Computed values

## V2AlC (space group P63/mmc), vacancy-mediated osmium diffusion, substituting for Al, as a complex with a vacant Al site
r²SCAN results
magnetic moment of Os in the lowest-energy state: 0 μB
defect relaxation volume in the ground state: -2.2 Å^3
d_min(Os-V) in the lowest-energy configuration: 2.68 Å
d_min(Os-Al) in the lowest-energy configuration: 2.76 Å